When Co on the Ti sublattice at the (113) twin in C54 TiSi₂ (1.4 solute atoms per nm², with a the shortest axis and c the longest) is calculated with RPBE (remark: not checked against measurements), the segregation energy at the most favorable site relative to the corresponding bulk TiSi₂ site, negative if segregating is -1.60 eV.